PBEsol+D3(BJ) predicts that tellurium trioxide (TeO3) (P6322) (remark: doubtful: it includes the strain energy of another functional's geometry) has an energy relative to the R-3c structure of 39.40 meV/atom.